First-principles data

- GaO (space group Immm), Cd$_{Ga}$, 1/18 substitution: r2SCAN+D3(BJ) computed maximum gap around the Fermi energy 2.219 eV, computed energy gap between occupied and unoccupied states 0.000 eV
- Na$_{3}$TeF (space group Pm-3m): HSE06 average volume per atom 20.6 Å³ per atom
- Sc$_{4}$Ru$_{2}$GaSn (space group R-3m), Cd$_{Ga}$, 1/4 substitution: OFR2 (remark: doubtful: it includes the strain energy of another functional's geometry) substitution energy E$_{sub}$ 0.83 eV
- Ba$_{5}$Al$_{5}$P (space group P-6m2), V$_{Ba}$[0] (9-fold site), vs. pure elements, 44 atoms/cell: PET-OMat-S (machine-learned potential) formation energy 0.61 eV
- (010) LaNi$_{2}$Al$_{5}$ surface (space group Immm), 10.5 Å thick layer: HSE12s+SOC (remark: doubtful: it includes the strain energy of another functional's geometry) γ$_{surf}$ 1.70 J m⁻²
- CsZnAs (space group C2/m): r²SCAN (remark: doubtful) direction-averaged hole mass m$_{h}$ (harmonic mean) 0.327 m_0
- (100) Hf$_{4}$AlP surface (space group I422), 6.5 Å thick layer: HSE06 electron work function 3.06 eV
- (11-20) Y$_{2}$InP surface (space group R-3m), 3.9 Å thick layer: SevenNet-0 (machine-learned potential) γ$_{surf}$ 1.08 J m⁻²
- La2Cu3GaGe4 (space group P-4m2): r2SCAN+SOC electronic DOS in a window of about ±0.4 eV centered on the Fermi energy 0.255 states/eV per atom
- Fe2Pd7 (space group Fmmm), (010) surface, 11.3 Å film: EAM (force field) γ$_{surf}$ 1.63 J m⁻²
- Hg2MnTcF12 (space group C2/m): rev-vdW-DF2 (remark: doubtful: the cell isn't fully relaxed) average volume per atom 13.7 Å³ per atom
- Hf$_{4}$NiSi (space group I422), Mn$_{Ni}$, 1/4 substitution: r²SCAN substitution energy E$_{sub}$ 1.18 eV